formula; space group; functional; result
Rb2AuBr; No. 225; GGA-PBEsol; "frequency of the lowest Γ-point optical mode (negative values denote imaginary frequencies) 53.11 cm⁻¹; ⟨ε_∞⟩ 3.891; mean long-wavelength refractive index 1.972; birefringence (n_e − n_o) 0.000"
YAgOSe; No. 166; HSE; frequency of the lowest Γ-point optical mode (negative values denote imaginary frequencies) 76.93 cm⁻¹
HfZrN; No. 31; MACE-MPA-0 (machine-learned potential); frequency of the lowest Γ-point optical mode (negative values denote imaginary frequencies) 55.99 cm⁻¹
BaCaF4; No. 36; PET-MAD-S 1.6 (machine-learned potential); frequency of the lowest Γ-point optical mode (negative values denote imaginary frequencies) 67.03 cm⁻¹